With r2SCAN, we obtain for the TiCu<sub>6</sub>Ga<sub>6</sub>(101) surface (Immm) (remark: on the TiCu2Ga2 side of (101), nearest to Cu and Ti) a r2SCAN activation energy for dissociation of adsorbed NH<sub>3</sub> of 1.02 eV, an E<sub>TS</sub>(NH<sub>3</sub> dissociation, r²SCAN) of -0.14 eV and an E<sub>ads</sub>(dissociated NH<sub>3</sub>, adjacent fragments, r2SCAN) of -1.03 eV.
With r2SCAN, we obtain for the Y<sub>2</sub>Hf<sub>3</sub>CN<sub>4</sub>(10-110) surface (R-3m) (remark: on (1 0 −1 10), N next to Y, H to N and Y) a r2SCAN activation energy for dissociation of adsorbed NH<sub>3</sub> of 0.50 eV and an E<sub>TS</sub>(NH<sub>3</sub> dissociation, r²SCAN) of -0.25 eV.
Calculations on the (001) surface of NbFe10Co18Ni4Cu2Ga13 (Pm) with r2SCAN (remark: on the NbNi2Cu2Ga3 side of (001), N next to Nb, H to Nb and Ni) yield a r2SCAN activation energy for dissociation of adsorbed NH<sub>3</sub> of 0.89 eV and an E<sub>TS</sub>(NH<sub>3</sub> dissociation, r²SCAN) of -0.42 eV.
Calculations on the Ba<sub>8</sub>As<sub>3</sub>Te<sub>3</sub>(21-31) surface (R3) with r2SCAN (remark: on the first side of (21−31), N next to Ba, H to As and Ba) yield a r2SCAN activation energy for dissociation of adsorbed NH<sub>3</sub> of 0.71 eV, an E<sub>TS</sub>(NH<sub>3</sub> dissociation, r²SCAN) of -0.03 eV and an E<sub>ads</sub>(dissociated NH<sub>3</sub>, adjacent fragments, r2SCAN) of -0.51 eV.
Calculations on the Sc<sub>2</sub>AsS(10-14) surface (R-3m) with r2SCAN (remark: on (10−14), N next to Sc, H to As and Sc) yield a r2SCAN activation energy for dissociation of adsorbed NH<sub>3</sub> of 1.60 eV, a dissociative adsorption barrier of gas-phase NH<sub>3</sub> (r2SCAN) of 0.66 eV, an E<sub>ads</sub>(dissociated NH<sub>3</sub>, adjacent fragments, r2SCAN) of 0.60 eV and an E<sub>TS</sub>(NH<sub>3</sub> dissociation, r²SCAN) of 0.66 eV.
With r2SCAN, we obtain for the GaAl<sub>2</sub>GeSiAs<sub>3</sub>(11-20) surface (R3m) (remark: on (11−20), N next to Al, H to Si) a r2SCAN activation energy for dissociation of adsorbed NH<sub>3</sub> of 0.71 eV, an E<sub>ads</sub>(dissociated NH<sub>3</sub>, adjacent fragments, r2SCAN) of -1.47 eV and an E<sub>TS</sub>(NH<sub>3</sub> dissociation, r²SCAN) of -1.02 eV.
With r2SCAN, we obtain for the Sc<sub>6</sub>As<sub>5</sub>Se(01-18) surface (R3m) (remark: on the ScAs side of (01−18), N next to Sc, H to As and Sc) a r2SCAN activation energy for dissociation of adsorbed NH<sub>3</sub> of 0.80 eV and an E<sub>TS</sub>(NH<sub>3</sub> dissociation, r²SCAN) of -0.44 eV.
Calculations on the LaZr<sub>4</sub>C<sub>2</sub>N<sub>3</sub>(10-110) surface (R-3m) with r2SCAN (remark: on (1 0 −1 10), N next to La, H to La and N) yield a r2SCAN activation energy for dissociation of adsorbed NH<sub>3</sub> of 0.41 eV and an E<sub>TS</sub>(NH<sub>3</sub> dissociation, r²SCAN) of -0.39 eV.
Calculations on the (122) surface of ScCu14Al (Pmm2) with r2SCAN (remark: on the second side of (122), N next to Sc, H to Cu and Sc) yield a r2SCAN activation energy for dissociation of adsorbed NH<sub>3</sub> of 1.11 eV and an E<sub>TS</sub>(NH<sub>3</sub> dissociation, r²SCAN) of -0.29 eV.
With r2SCAN, we obtain for the HfCu<sub>6</sub>Zn<sub>2</sub>Ga<sub>4</sub>(010) surface (Immm) (remark: on the HfZn2Ga2 side of (010), N next to Hf, H to Ga and Hf) a r2SCAN activation energy for dissociation of adsorbed NH<sub>3</sub> of 1.13 eV, an E<sub>TS</sub>(NH<sub>3</sub> dissociation, r²SCAN) of -0.09 eV and an E<sub>ads</sub>(dissociated NH<sub>3</sub>, adjacent fragments, r2SCAN) of -0.83 eV.
With r2SCAN, we obtain for the LiCa<sub>2</sub>Si<sub>3</sub>(111) surface (Fmmm) (remark: on (111), N next to Ca and Li, H to Ca and Si) a r2SCAN activation energy for dissociation of adsorbed NH<sub>3</sub> of 0.58 eV and an E<sub>TS</sub>(NH<sub>3</sub> dissociation, r²SCAN) of -0.32 eV.
Calculations on the (103) surface of UZr2C3 (Immm) with r2SCAN (remark: on (103), N next to U, H to C and U) yield a r2SCAN activation energy for dissociation of adsorbed NH<sub>3</sub> of 0.70 eV and an E<sub>TS</sub>(NH<sub>3</sub> dissociation, r²SCAN) of -0.08 eV.
Calculations on the (0001) surface of Ti3V2As3 (P63/mcm) with r2SCAN (remark: on (0001), N next to Ti and V, H to Ti) yield a r2SCAN activation energy for dissociation of adsorbed NH<sub>3</sub> of 0.74 eV, an E<sub>TS</sub>(NH<sub>3</sub> dissociation, r²SCAN) of -0.24 eV and an E<sub>ads</sub>(dissociated NH<sub>3</sub>, adjacent fragments, r2SCAN) of -2.43 eV.
With r2SCAN, we obtain for the GaAl<sub>3</sub>Sb<sub>4</sub>(102) surface (I-42m) (remark: on (102), N next to Al, H to Sb) a r2SCAN activation energy for dissociation of adsorbed NH<sub>3</sub> of 1.38 eV, an E<sub>TS</sub>(NH<sub>3</sub> dissociation, r²SCAN) of -0.14 eV and an E<sub>ads</sub>(dissociated NH<sub>3</sub>, adjacent fragments, r2SCAN) of -0.56 eV.
With r2SCAN, we obtain for the (11-21) surface of ScCuGe (P-62m) (remark: on the CuGe side of (11−21), nearest to Sc) a r2SCAN activation energy for dissociation of adsorbed NH<sub>3</sub> of 0.92 eV and an E<sub>TS</sub>(NH<sub>3</sub> dissociation, r²SCAN) of -0.42 eV.
Calculations on the Y<sub>5</sub>GaTe<sub>4</sub>(31-2) surface (C2/m) with r2SCAN (remark: on (31−2), N next to Y, H to Ga and Y) yield a r2SCAN activation energy for dissociation of adsorbed NH<sub>3</sub> of 0.96 eV, an E<sub>TS</sub>(NH<sub>3</sub> dissociation, r²SCAN) of -0.11 eV and an E<sub>ads</sub>(dissociated NH<sub>3</sub>, adjacent fragments, r2SCAN) of -1.13 eV.
Calculations on the (101) surface of Y2CoCuSn2 (P21/m) with r2SCAN (remark: on (101), N next to Y, H to Cu and Y) yield a r2SCAN activation energy for dissociation of adsorbed NH<sub>3</sub> of 0.77 eV, an E<sub>TS</sub>(NH<sub>3</sub> dissociation, r²SCAN) of -0.38 eV and an E<sub>ads</sub>(dissociated NH<sub>3</sub>, adjacent fragments, r2SCAN) of -1.49 eV.
With r2SCAN, we obtain for the Cu<sub>2</sub>MnTi<sub>3</sub>Se<sub>8</sub>(0001) surface (R-3m) (remark: on (0001), next to Mn) a r2SCAN activation energy for dissociation of adsorbed NH<sub>3</sub> of 2.25 eV, a dissociative adsorption barrier of gas-phase NH<sub>3</sub> (r2SCAN) of 1.01 eV, an E<sub>ads</sub>(dissociated NH<sub>3</sub>, adjacent fragments, r2SCAN) of 0.63 eV and an E<sub>TS</sub>(NH<sub>3</sub> dissociation, r²SCAN) of 1.01 eV.
With r2SCAN, we obtain for the HfCu<sub>6</sub>Ga<sub>4</sub>Al<sub>2</sub>(101) surface (Immm) (remark: on the first side of (101), nearest to Cu and Hf) a r2SCAN activation energy for dissociation of adsorbed NH<sub>3</sub> of 1.19 eV, an E<sub>TS</sub>(NH<sub>3</sub> dissociation, r²SCAN) of -0.18 eV and an E<sub>ads</sub>(dissociated NH<sub>3</sub>, adjacent fragments, r2SCAN) of -0.78 eV.
With r2SCAN, we obtain for the TaW<sub>3</sub>B<sub>4</sub>(210) surface (Pm) (remark: on the TaWB2 side of (210), N next to Ta, H to B and Ta) a r2SCAN activation energy for dissociation of adsorbed NH<sub>3</sub> of 1.28 eV, an E<sub>TS</sub>(NH<sub>3</sub> dissociation, r²SCAN) of -0.19 eV and an E<sub>ads</sub>(dissociated NH<sub>3</sub>, adjacent fragments, r2SCAN) of -1.13 eV.
With r2SCAN, we obtain for the (010) surface of HoNi4In (Cmmm) (remark: on the Ni side of (010), next to Ni) a r2SCAN activation energy for dissociation of adsorbed NH<sub>3</sub> of 0.89 eV, a dissociative adsorption barrier of gas-phase NH<sub>3</sub> (r2SCAN) of 0.14 eV, an E<sub>ads</sub>(dissociated NH<sub>3</sub>, adjacent fragments, r2SCAN) of -0.99 eV and an E<sub>TS</sub>(NH<sub>3</sub> dissociation, r²SCAN) of 0.14 eV.
With r2SCAN, we obtain for the CaYHf<sub>8</sub>C<sub>3</sub>N<sub>7</sub>(113) surface (P2/m) (remark: on (113), N next to Y, H to Ca, N and Y) a r2SCAN activation energy for dissociation of adsorbed NH<sub>3</sub> of 0.52 eV and an E<sub>TS</sub>(NH<sub>3</sub> dissociation, r²SCAN) of -0.39 eV.
With r2SCAN, we obtain for the Nd<sub>2</sub>TbTaN<sub>4</sub>(20-1) surface (C2/c) (remark: on (20−1), N next to Nd, H to N and Nd) a r2SCAN activation energy for dissociation of adsorbed NH<sub>3</sub> of 0.41 eV and an E<sub>TS</sub>(NH<sub>3</sub> dissociation, r²SCAN) of -0.29 eV.
With r2SCAN, we obtain for the BeAl<sub>4</sub>As<sub>4</sub>Te(100) surface (Imm2) (remark: on (100), N next to Al, H to As) a r2SCAN activation energy for dissociation of adsorbed NH<sub>3</sub> of 1.00 eV, an E<sub>TS</sub>(NH<sub>3</sub> dissociation, r²SCAN) of -0.68 eV and an E<sub>ads</sub>(dissociated NH<sub>3</sub>, adjacent fragments, r2SCAN) of -0.99 eV.